DFT (r2SCAN) run on Rh21NiPt2 (Immm) finished: mean Ni–neighbor distance (12 nearest neighbors) = 2.658 angstrom
DFT (r2SCAN) run on (010)-oriented Cu5Zn6 surface (Immm), 9.4 Å film finished: surface energy = 1.46 J/m2
OFR2 run on PtRhNiAl3 (I4/mmm) finished: DOS within ~0.4 eV of EF = 0.371 states/eV per atom
hybrid DFT (HSE06) run on wolframite-type MgMoO4 (P2/c), (110) surface, 7.2 Å film finished: electron affinity (EA) = 4.19 eV
rev-vdW-DF2 run on HfW3C4 (P-1), zirconium dopant on a tungsten site (Zr(W)) (site 2 of 2), 1 in 12 (remark: doubtful: the cells may differ in a second way, such as a distortion that only some of them made, so their differences needn't come from the stated change) finished: DOS within ~0.4 eV of EF = 0.294 states/eV per atom
BEEF-vdW run on CaRh6Ge3Sb (P-6m2), In substituting for Ge, 1 in 9 (remark: doubtful: it includes the strain energy of another functional's geometry) finished: substitution energy E_sub = 1.05 eV
BEEF-vdW run on (10-10)-oriented Sr6ZnBi2 surface (P-62m), 15.3 Å film (remark: doubtful: it includes the strain energy of another functional's geometry) finished: surface energy = 0.41 J/m2
DFT (r2SCAN) run on SnGe2 (I41/amd) finished: DOS within ~0.4 eV of EF = 0.060 states/eV per atom